DFT results

According to r²SCAN, Ag at the Σ17 (410)[001] symmetric tilt grain boundary in fcc Cu (substituting for Cu 1.1 Å from the boundary plane, one solute atom per 0.79 nm²) (remark: this method missed its lab check) has a segregation energy relative to a substitutional site in bulk Cu (negative = favorable segregation) of -0.14 eV. At the ωB97M-V//ωB97X-D3(BJ) level, the gas-phase dissociative ionization e⁻ + Zn(CH2tBu)Cl → Zn(CH2tBu)⁺ + Cl + 2 e⁻ (remark: not checked against measurements) shows an Eth (thermochemical, 0 K) of 11.43 eV.